According to SevenNet-l3i5 (machine-learned potential), a neutral Sn vacancy (site 1 of 2) in HfSn3O8 (space group C2/m) (36-atom cell, from the pure elements) has a formation energy of 11.4 eV.